First-principles data

We ran r2SCAN+rVV10 on a free-standing (101) film of 16 cation layers cut from polar orthorhombic (Pca21) ZrO2 (polar axis c, bare, faces named by its polarization as cut) (remark: not checked against measurements; the film left that phase as it relaxed, and what it became depends on the search) and found that its cation sublattice layer spacing L13–L14 (L1 at the positive face of the polarization P) is 1.758 Å, its cation sublattice layer spacing L14–L15 (L1 at the positive face of the polarization P) is 2.053 Å and its cation sublattice layer spacing L15–L16 (L1 at the positive face of the polarization P) is 1.499 Å.